Calculated properties

Task: estimate the HSE result for Au<sub>2</sub>CuVTe<sub>4</sub> (#111).
Answer: frequency of the highest optical mode at Γ in the computed cell 276.4 1/cm

Q: What does rVV10 give for PtSeTe (#164)?
A: The average DOS within approximately ±0.2 eV of the Fermi level is 0.415 states/eV per atom.

Task: estimate the GGA-PBEsol result for ZnAlAsS (R3m) (+3% biaxial strain in the (10-10) plane) (remark: doubtful).
Answer: mean electronic dielectric constant ε<sub>∞</sub> 7.923 and n<sub>∞</sub> (orientational average) 2.815

Task: estimate the GGA-PBEsol result for TiNbGe (#129) (remark: without LO-TO splitting).
Answer: highest Γ-point phonon frequency 378 1/cm

Q: What does GGA-PBEsol give for LaIr<sub>2</sub>Ga<sub>2</sub> (#139)?
A: The elastic stiffness constant C<sub>33</sub> is 195.2 GPa, the elastic stiffness constant C<sub>44</sub> is 56.86 GPa, the intraband plasma frequency ω<sub>p</sub> (isotropic average) is 4.700 eV, the ħω_p,ab is 3.649 eV, the c-axis Drude plasma frequency is 6.297 eV and the ρ<sub>0λ</sub> averaged over transport directions is 13.80 10⁻¹⁶ Ω m².

Q: What does GGA-PBEsol give for Ba2CuO2Br (R-3m)?
A: The E<sub>form</sub> is -2.14 eV atom⁻¹.

Q: What does r²SCAN give for V2PdAuS4 (P-3m1)?
A: The average volume per atom is 16.4 Å3/atom.

Q: What does TM give for delta-Pd<sub>2</sub>Al<sub>3</sub> (#164) (at a pressure of 3 GPa)?
A: The average DOS within approximately ±0.2 eV of the Fermi level is 0.234 states/eV per atom.